First-principles data

Task: estimate the GGA-PBEsol result for a (100)-oriented surface of BiSO3F (space group P21/m) (film thickness 9.1 Å).
Answer: computed E_gap 3.62 eV

Q: What does GGA-PBEsol give for a (001)-oriented surface of AgAu2 (space group I4/mmm) (film thickness 6.1 Å)?
A: The work function φ is 5.08 eV.

Q: What does r²SCAN give for InSn2Te3 (space group P-3m1)?
A: The formation energy is -0.29 eV atom⁻¹.

Q: What does SOGGA give for WMo2La3N6 (space group C2/m)?
A: The average volume per atom is 13.8 Å^3/atom.

Q: What does r²SCAN give for a (100) surface slab of PdPtBa2 (about 11 Å thick, orientation given in the ordered crystal's axes, with nickel in place of the outermost palladium)?
A: The DOS within ~0.2 eV of E_F is 0.458 states/eV per atom.

Task: estimate the HSEsol result for AgAl7 (space group R-3m).
Answer: DOS within ~0.4 eV of E_F 0.312 states/eV per atom

Task: estimate the r²SCAN result for a neutral missing magnesium atom (VMg) (next to 1 La, 6 Mg and 3 Rh) in Rh3LaMg9 (space group P-1) (26-atom simulation cell).
Answer: DOS within ~0.4 eV of E_F 0.507 states/eV per atom

Q: What does r²SCAN give for neutral platinum on the germanium site (PtGe) (7-fold site) in PtNi5PdGe4 (space group P3m1) (33-atom simulation cell)?
A: The DOS within ~0.4 eV of E_F is 0.588 states/eV per atom.